Computed values

crystal	space group	case	method	remark	result
cubic GaP	-	O_P, lowest formation energy configuration for each q	r2SCAN	not checked against measurements	trace of the relaxation volume tensor for q = -1, EF at the VBM -15.5 Å³; trace of the relaxation volume tensor for q = -1, EF at the CBM -12.5 Å³; biaxial strain coefficient of the defect formation energy ((001) plane, tensile positive), lowest value over all orientations, charge state -1, Fermi energy at the valence-band edge 39 meV/%; (dE_f/dε_∥)_max over orientations, (001) biaxial strain, tension positive, q = -1, EF = E_VBM 215 meV/%; minimum ∂E_form/∂ε over orientations, uniaxial tension along [110] with lateral relaxation, charge state -1, Fermi level at Ev -23 meV/%; maximum strain derivative of the defect formation energy over orientations, uniaxial tension along [110], charge state -1, Fermi level at the VBM 114 meV/%
gas-phase ion-pair process e⁻ + Sb(CF3)Cl2 → SbCl2⁺ + CF3⁻ + e⁻	-	-	ωB97M-V//ωB97X-D3(BJ)	not checked against measurements	thermodynamic threshold energy at 0 K 8.80 eV
Si0.5Ge0.5(100)-(2×1), with one Cl on each dimer atom	-	etch step (*Si)SiCl3 → *SiCl + SiCl2(g) (SiCl2 leaving; once the site has reacted with 2 Cl2), 1.22 nm² cell	transition-state theory on HSE06-D3(BJ)//r2SCAN+rVV10	r2SCAN+rVV10 missed its lab check on barriers; includes the strain of a crowded layer; one random arrangement of the alloy; the products lie above the transition state	decimal logarithm of the rate constant for surmounting the barrier (s⁻¹) at T = 25 °C -0.9; decimal logarithm of the rate constant for surmounting the barrier (s⁻¹) at T = 250 °C 5.2; decimal logarithm of the rate constant for surmounting the barrier (s⁻¹) at T = 600 °C 8.4
dissociation of adsorbed cyclo[C(CH3)(SiCl3)CHCHCHCH] into adsorbed MeCp and SiCl3 on the Si-terminated (011) surface of PtSi (lattice parameters b < a < c)	-	-	rev-vdW-DF2	not checked against measurements	reaction energy for separately adsorbed reactants and products -0.60 eV
wurtzite GaN	P63mc, no. 186	V_Ga–V_N pair, charge +2, spin 1, about Cs symmetry, nucleus: Ga with 4 N at 1.87 to 1.97 Å, 4.67 Å from the atom with the most spin	PBEsol on HSE06 geometries	-	nuclear quadrupole coupling constant (NQCC) of gallium-69 -23.3 MHz; Voronoi spin population of the atom 0.004 electrons
amorphous Si3N4 with 4.3 NH2 and 4.3 NH per nm², carrying the product of N-H* + Mo(NMe2)4 → N-Mo(NMe2)3* + HNMe2	-	reaction Mo(NMe2)3* + H2 → MoH(NMe2)2* + HNMe2, surface cell area 1.16 nm²	r2SCAN+rVV10	not checked against measurements; its edge-sharing tetrahedra may be unusually reactive; one patch of a glass that a learned potential made; the reference surface relaxed to a lower form; the slab has a lower form	activation energy from the adsorbed state 1.04 eV; apparent barrier (transition state vs. separated reactants) 0.89 eV; energy of the separated products relative to the separated reactants, with surface annealing 0.81 eV
fully H-covered Si(111) surface (one terminal H per first-layer Si)	-	band of the Si-H stretch of SiH bonded to three Si (5 modes per cell) at the reacting site before the step Si-H* + Hf(NEtMe)4 → Si-Hf(NEtMe)3* + HNEtMe, 1.2 nm² surface cell	r2SCAN+rVV10	-	intensity-weighted average harmonic wavenumber 2149 cm^-1; anharmonic wavenumber estimated from a Morse potential 2068 cm^-1; harmonic frequency of the deuterated isotopologue (D replacing H) 1546 cm^-1
oxygen-vacancy–nitrogen complex near the interface of an amorphous Al2O3 film on amorphous InGaZnO4	-	within non-crystalline InGaZnO4, 1.6 Å from interface no. 2	r2SCAN	one site in one model; includes a wider rearrangement of the stack; a lower structure may be missing; an unsure charge correction; not checked against measurements	ΔE_pass relative to N2 molecules, EF at mid-gap of a-InGaZnO4 (negative = exothermic) 3.01 eV; energy of reaction for passivation from NH3 with 3/2 H2 given off, Fermi energy at midgap of amorphous InGaZnO4 (negative = exothermic) 4.00 eV
amorphous InGaZnO4 of low density (5.53 g/cm³)	-	O atom (bonded to 1 In and 2 Ga at 1.85 to 2.15 Å), defect-free, quenched sample 3	r2SCAN	such values missed their lab check; a learned potential made the glass	¹⁷O quadrupolar coupling constant C_Q 5.47 MHz; η (EFG) 0.42
Ru(0001)-(2×2) with 0.25 ML of O in hcp sites	-	Si atom (bonded to 2 C and 2 Cl) of intact adsorbed SiMe2Cl2, adsorbed at a surface density of 0.99 × 10¹⁴ per cm²	r2SCAN+rVV10	at best metastable, as a reacted form is lower	bond length d(Si-C) 1.84 angstrom; smallest bonded Si–Cl distance 2.06 angstrom; longest Si-Cl bond distance 2.13 angstrom; Δz above the uppermost heavy atom of the adsorbate-free surface 2.8 angstrom
α-cristobalite SiO2(101) terminated by 4.9 non-geminal single silanol groups per nm²	-	reaction O-HfCl3* + MeOH → O-HfCl2(OMe)* + HCl (co-reactant's ligand exchange; following O-H* + HfCl4 → O-HfCl3* + HCl; the grafted Hf is bonded to one O and one OH of the surface), 1.63 nm² supercell	ωB97M-V//r2SCAN+rVV10	r2SCAN+rVV10 missed its lab check on barriers	activation barrier relative to the adsorbed state 1.22 eV; apparent activation energy (TS relative to the separated reactants) 0.02 eV; backward barrier from the adsorbed products 0.12 eV; effective energy barrier including the desorption step (largest climb from any state to any later state) 1.36 eV
freestanding HfO2 membrane with (100) faces and 6 cation layers, derived from the polar oIII polymorph (Pca2_1)	-	gadolinium substituted for hafnium in the outermost cation layer, 2 Gd and 1 oxygen vacancy per 51 Å² (1×2) cell, bare surfaces, polar axis along c	LDA on r2SCAN+rVV10 geometries	the same calculation in r2SCAN+rVV10 missed its lab check; the doped film is only metastable; the doped film is only metastable with the dopants in the middle	segregation energy E_seg relative to the centre of the film (negative if favourable) -0.735 eV per Gd
a-Al2O3 with an OH site density of 7.2 sites/nm²	-	GeCl4 adsorbed, surface cell area 1.11 nm²	ωB97M-V//r2SCAN+rVV10	not checked against measurements; includes a surface proton's move; one patch of a glass that a learned potential made; the slab has a lower form	E_ads of the molecule (negative = bound) -0.95 eV
splitting of AlH(CH3)F* into AlHF* and CH3* on the Al3Ta(110) surface with aluminum as the outermost layer	-	-	rev-vdW-DF2	this method missed its lab check	energy barrier for the surface reaction from the adsorbed initial state 0.87 eV; transition-state energy referenced to the vapour-phase reactant -1.15 eV
rutile SnO2	P42/mnm, no. 136	Fe_Sn, charge -1, spin 5/2, about D2h symmetry, nucleus: O with 2 Sn at 2.03 to 2.04 Å and 1 Fe at 2.04 Å, 2.04 Å from the atom with the most spin, mean of 4 alike	PBEsol on HSE06 geometries	-	isotropic part of the ¹⁷O hyperfine tensor -11.6 MHz; ¹⁷O anisotropic HFCC A_aniso (A∥ = A_iso + 2A_aniso) -2.11 MHz; CQ(¹⁷O) 5.43 MHz; Voronoi spin population of the atom 0.133 electrons
In-Ga-O in the amorphous phase (In:Ga at. ratio 2:1)	-	O atom (bonded to 1 In and 2 Ga; to 2 In and 2 Ga without the defect; 3.91 Å from the defect) at interstitial H (charge -1; as H on metal; nearest metals In at 1.9 Å, In at 1.9 Å, Ga at 2.5 Å, Ga at 2.6 Å and In at 3.2 Å)	LAK on r2SCAN geometries	such values missed their lab check; a learned potential made the glass; usually not the lowest form at this charge; includes a lasting rearrangement of the glass	¹⁷O quadrupolar coupling constant C_Q 3.55 MHz
the gas-phase reaction Zr(MeCp)(OtBu)3 → Zr(MeCp)(OH)(OtBu)2 + Me2C=CH2	-	-	PBE0-D3(BJ)	not checked against measurements	heat of reaction at 298 K (ΔH, negative if exothermic) 80.0 kJ mol⁻¹; ΔS of reaction at T = 298 K and p = 1 bar 180 J/(mol K)
the gas-phase dissociation Ge(NH2)3⁺ → Ge(NH2)2⁺ + NH2	-	-	ωB97M-V//ωB97X-D3(BJ)	not checked against measurements	dissociation energy D_0 4.05 eV
gaseous Al(CH3NCH2)(N(CH3)2)2	-	-	ωB97X-D3(BJ)	-	molecular dipole moment 1.13 D
the reaction Mo(OH)* → Mo* + OH* on Mo(111)	-	-	optB88-vdW//rev-vdW-DF2	this method puts whole depositions too far uphill	reaction energy for separately adsorbed reactants and products 0.31 eV
bixbyite In2O3	-	S_O, charge +1, spin 1/2, about C1 symmetry, nucleus: S with 4 In at 2.36 to 2.81 Å and 1 O at 2.38 Å, part of the defect and with the most spin	r2SCAN on HSE06 geometries	this charge is never the stable one; the isotropic part lacks core polarization	isotropic ³³S hyperfine constant 82.3 MHz; ³³S axial hyperfine coupling constant b (where A∥ = a + 2b) 42.0 MHz
adsorbed CO on a fluorinated wz-ZnO (10-10) surface carrying 11.9 F atoms per nm²	-	adsorbed without dissociation, 0.75/nm²	rev-vdW-DF2//r2SCAN+rVV10	not checked against measurements; the surface is metastable, as it has a lower form; a bond of the surface opens	adsorption energy (negative if bound) -0.24 eV
aqueous cleavage of the Si-N bond of Si(NHSiH3)2F-NHSiH3 (a cluster model of silicon nitride) by water (helped by NH4⁺)	-	microsolvated by 3 extra waters, 1 mol/L etchant, associative route	ωB97M-V/C-PCM//B3LYP-D4	this method missed its lab check	G(fifth intermediate, adduct) − G(separated reactants) at 25 °C 28.3 kJ mol⁻¹; Gibbs free energy change at 25 °C on going from the separated reactants to transition state 4 (breaking of the Si-N bond) 33.1 kJ mol⁻¹; ΔG of the product complex vs. separated reactants (25 °C) -9.9 kJ mol⁻¹
Al(CH3)Cl/W(110)	-	-	rev-vdW-DF2	this method missed its lab check; a bond is so stretched that an adsorbate may be little more than its pieces; some starts fell apart, so it may be short-lived	formation energy ΔEf with respect to solid aluminum and gaseous CH4, HCl and H2 -2.43 eV
bare Cu2O(111)	-	reaction Cu* + CH3COOH(g) → Cu vacancy holding 1 H + Cu(CH3COO)(g) at a top Cu atom (originally bonded to 1 O), 1.24 nm² cell	r2SCAN+rVV10	this method missed its lab check on which materials etch; its electronic state is in doubt	overall reaction energy per removed atom 2.41 eV
amorphous In-Ga-Zn oxide (In:Ga:Zn = 3:1:2)	-	O atom (bonded to 1 In, 2 Ga and 1 Zn at 1.94 to 2.19 Å), defect-free, quenched sample 2	LAK on r2SCAN geometries	such values missed their lab check; a learned potential made the glass	¹⁷O quadrupolar coupling constant C_Q -3.07 MHz
product complex of the gas-phase reaction Al(CH3CH(CH3)O)(CH3)2 + SiH(NH2)3 → AlH(CH3CH(CH3)O)(CH3) + Si(CH3)(NH2)3	-	singlet; second reactant: a molecular model of a hydride on nitride; surface modeled: silicon nitride	r2SCAN-D4//ωB97X-D3(BJ)	not checked against measurements	relative enthalpy at 298 K (vs. separated reactants) -126.3 kJ mol⁻¹
(100) ScF3 at the fivefold site	-	reaction Sc* + 3 F* + 2 SiCl4(g) → Sc vacancy + ScFCl2(g) + 2 SiFCl3(g) at a top Sc atom (originally bonded to 5 F), 1.62 nm² supercell	r2SCAN+rVV10	this method missed its lab check on which materials etch; the vacancy's form may be peculiar to r2SCAN+rVV10	overall reaction energy per removed atom 4.56 eV
an extra K atom in amorphous Si3N4	-	charge +1, Fermi level at mid-gap, mean over cells' lowest sites	HSE06 on r2SCAN geometries	not checked against measurements; a learned potential made the glass; the guest binds to a flaw of the glass in some cells; the glass settled further in some cells	E_sol (ref. free K atom) -1.39 eV
a-Ta2O5 with an OH site density of 4.7 sites/nm²	-	reaction C5H7O2* + H* → Hacac at a full inhibitor layer of acetylacetone (enol) (bound by Hacac + OH* → C5H7O2* + H2O; 3.1 per nm²), surface cell area 1.27 nm²	HSE06-D3(BJ)//r2SCAN+rVV10	r2SCAN+rVV10 missed its lab check on layers' densities and losses; one patch of a glass that a learned potential made; other bonds change too; the slab has a lower form	E_rxn, separated final state 1.05 eV
the gas-phase dissociation GeH3Et → GeH2Et + H	-	-	CCSD(T)//ωB97X-D3(BJ)	not checked against measurements	bond dissociation energy at 0 K 3.62 eV
CO2 adsorbed on (110)-oriented, Al/Ni-terminated NiAl after prior adsorption of 4.3 CO per nm²	-	supercell area of 0.94 nm²	rev-vdW-DF2	-	minimum adsorbate–surface O–Al distance 1.91 angstrom; minimum adsorbate–surface C–Ni distance 1.92 angstrom; minimum adsorbate–surface C–Al distance 2.39 angstrom; maximum O-C bond length within the adsorbate 1.31 angstrom